Calculations on an In atom (bonded to 5 O at 2.08 to 2.18 Å) in low-density amorphous InGaZnO₄ (4.75 g/cm³) (defect-free, quenched sample 5) with r2SCAN with semicore states (remark: such values missed their lab check, which had only other elements; a learned potential made the glass) yield a ¹¹⁵In NQCC (C_Q) of -220 MHz.